r2SCAN predicts that orthorhombic ScHf5Ir6 (Immm) has a reflectance at 450 nm of 45 %, a reflectance at 550 nm of 51 %, a reflectance at 633 nm of 55 % and a reflectance at 650 nm of 55 %. r2SCAN gives tetragonal Ta5RuRh4 (P4/mmm) a reflectance at 450 nm of 56 %, a reflectance at 550 nm of 56 %, a reflectance at 633 nm of 53 % and a reflectance at 650 nm of 52 %. r2SCAN predicts that tetragonal Y3Mg4 (I4/mmm) has a reflectance at 450 nm of 54 %, a reflectance at 550 nm of 57 %, a reflectance at 633 nm of 60 % and a reflectance at 650 nm of 60 %. r2SCAN+rVV10 predicts that rhombohedral BaSrCuGa (R3m) has a reflectance at 450 nm of 56 %, a reflectance at 550 nm of 65 %, a reflectance at 633 nm of 64 % and a reflectance at 650 nm of 65 %. r2SCAN predicts that cubic ScRuPtAl (F-43m) has a reflectance at 450 nm of 39 %, a reflectance at 550 nm of 40 %, a reflectance at 633 nm of 54 % and a reflectance at 650 nm of 55 %. r2SCAN+rVV10 gives monoclinic Na2ZrSnSe4 (P2/m) a reflectance at 450 nm of 29 %, a reflectance at 550 nm of 28 %, a reflectance at 633 nm of 39 % and a reflectance at 650 nm of 40 %. r2SCAN gives tetragonal Ti2In (I4/mmm) a reflectance at 450 nm of 50 %, a reflectance at 550 nm of 50 %, a reflectance at 633 nm of 51 % and a reflectance at 650 nm of 51 %. r2SCAN gives rhombohedral Sr2CaPd6Pt3 (R-3m) a reflectance at 450 nm of 53 %, a reflectance at 550 nm of 57 %, a reflectance at 633 nm of 59 % and a reflectance at 650 nm of 59 %. r2SCAN gives tetragonal Fe2Zn3 (I4/mmm) a reflectance at 450 nm of 50 %, a reflectance at 550 nm of 53 %, a reflectance at 633 nm of 60 % and a reflectance at 650 nm of 60 %. r2SCAN predicts that tetragonal Y3Mg4Ag (P4/mmm) has a reflectance at 450 nm of 56 %, a reflectance at 550 nm of 60 %, a reflectance at 633 nm of 64 % and a reflectance at 650 nm of 64 %. r2SCAN predicts that FeNiRh6 (P4/mmm) has a reflectance at 450 nm of 74 %, a reflectance at 550 nm of 75 %, a reflectance at 633 nm of 76 % and a reflectance at 650 nm of 76 %. r2SCAN predicts that orthorhombic ScMg2In4 (Cmmm) has a reflectance at 450 nm of 64 %, a reflectance at 550 nm of 66 %, a reflectance at 633 nm of 64 % and a reflectance at 650 nm of 65 %. r2SCAN gives trigonal ordered Ba0.5Ca0.5Al2 (P-3m1) a reflectance at 450 nm of 60 %, a reflectance at 550 nm of 55 %, a reflectance at 633 nm of 60 % and a reflectance at 650 nm of 61 %. r2SCAN gives cubic AgZn2 (Fd-3m) a reflectance at 450 nm of 69 %, a reflectance at 550 nm of 68 %, a reflectance at 633 nm of 67 % and a reflectance at 650 nm of 66 %. r2SCAN gives Ni4Ga3Al (P4/mmm) a reflectance at 450 nm of 43 %, a reflectance at 550 nm of 44 %, a reflectance at 633 nm of 35 % and a reflectance at 650 nm of 35 %. r2SCAN predicts that trigonal Mg3PdAg2 (P-3m1) has a reflectance at 450 nm of 70 %, a reflectance at 550 nm of 63 %, a reflectance at 633 nm of 76 % and a reflectance at 650 nm of 79 %. r2SCAN predicts that tetragonal NiPdAu (P4/nmm) has a reflectance at 450 nm of 61 %, a reflectance at 550 nm of 65 %, a reflectance at 633 nm of 66 % and a reflectance at 650 nm of 67 %. r2SCAN gives hexagonal YMg14Ga (P-6m2) a reflectance at 450 nm of 81 %, a reflectance at 550 nm of 81 %, a reflectance at 633 nm of 83 % and a reflectance at 650 nm of 83 %. r2SCAN gives orthorhombic ordered MgGa2.5Al0.5 (Pbam) a reflectance at 450 nm of 86 %, a reflectance at 550 nm of 87 %, a reflectance at 633 nm of 89 % and a reflectance at 650 nm of 89 %. r2SCAN predicts that SrCuGa (P-62m) has a reflectance at 450 nm of 54 %, a reflectance at 550 nm of 56 %, a reflectance at 633 nm of 60 % and a reflectance at 650 nm of 60 %. r2SCAN predicts that orthorhombic Pd2Pt5Ag (Pbam) has a reflectance at 450 nm of 69 %, a reflectance at 550 nm of 73 %, a reflectance at 633 nm of 76 % and a reflectance at 650 nm of 76 %. r2SCAN gives cubic MnRhZnGa (F-43m) a reflectance at 450 nm of 36 %, a reflectance at 550 nm of 43 %, a reflectance at 633 nm of 44 % and a reflectance at 650 nm of 44 %. r2SCAN gives orthorhombic ScPd2Sb (Pmmn) a reflectance at 450 nm of 47 %, a reflectance at 550 nm of 49 %, a reflectance at 633 nm of 52 % and a reflectance at 650 nm of 53 %. r2SCAN predicts that hexagonal Nb4C3P (P6_3/mmc) has a reflectance at 450 nm of 51 %, a reflectance at 550 nm of 62 %, a reflectance at 633 nm of 65 % and a reflectance at 650 nm of 66 %. r2SCAN gives monoclinic BaAu2Si (Pm) a reflectance at 450 nm of 43 %, a reflectance at 550 nm of 46 %, a reflectance at 633 nm of 46 % and a reflectance at 650 nm of 46 %. r2SCAN+rVV10 predicts that tetragonal Sn4TeSe4 (I4/m) has a reflectance at 450 nm of 55 %, a reflectance at 550 nm of 55 %, a reflectance at 633 nm of 47 % and a reflectance at 650 nm of 45 %. r2SCAN predicts that orthorhombic Mg6Ag5In (Immm) has a reflectance at 450 nm of 84 %, a reflectance at 550 nm of 82 %, a reflectance at 633 nm of 79 % and a reflectance at 650 nm of 78 %. r2SCAN gives tetragonal Sc6Ga2CO (P4/mmm) a reflectance at 450 nm of 51 %, a reflectance at 550 nm of 51 %, a reflectance at 633 nm of 51 % and a reflectance at 650 nm of 51 %. r2SCAN gives orthorhombic Mg3Au4Zn4 (Immm) a reflectance at 450 nm of 78 %, a reflectance at 550 nm of 79 %, a reflectance at 633 nm of 81 % and a reflectance at 650 nm of 81 %. r2SCAN gives Hf8C4N (R-3m) a reflectance at 450 nm of 46 %, a reflectance at 550 nm of 43 %, a reflectance at 633 nm of 47 % and a reflectance at 650 nm of 48 %. r2SCAN predicts that hexagonal elemental iron (P6_3/mmc) has a reflectance at 450 nm of 56 %, a reflectance at 550 nm of 53 %, a reflectance at 633 nm of 55 % and a reflectance at 650 nm of 56 %. r2SCAN gives monoclinic MgPd3As (C2/m) a reflectance at 450 nm of 55 %, a reflectance at 550 nm of 58 %, a reflectance at 633 nm of 62 % and a reflectance at 650 nm of 62 %.